DFT results

Within optB86b-vdW on r2SCAN geometries, Al in solid solution in HfC (space group No. 225) (Δμi ≤ 0 and vacancy E_f ≥ 0 as the only bounds on the rich limits, no limits from other compounds) (remark: the same calculation in r2SCAN missed its lab check; this route is in doubt) is found to have an equilibrium activation energy for diffusion by the Hf vacancy mechanism, relative to its most stable site (Hf-rich limit) of 12.01 eV and an activation energy for Hf-vacancy-mediated diffusion at equilibrium under C-rich conditions, referenced to the most stable site of 10.59 eV. Within PBEsol on r2SCAN geometries, Li in solid solution in HfB₂ (space group No. 191) (Δμi ≤ 0 and vacancy E_f ≥ 0 as the only bounds on the rich limits, no limits from other compounds) (remark: the same calculation in r2SCAN missed its lab check; may not be converged with the cell's size; this route is in doubt) is found to have an equilibrium activation energy for diffusion by the Hf vacancy mechanism, relative to its most stable site (Hf-rich limit) of 10.69 eV and an activation energy for Hf-vacancy-mediated diffusion at equilibrium under B-rich conditions, referenced to the most stable site of 7.45 eV.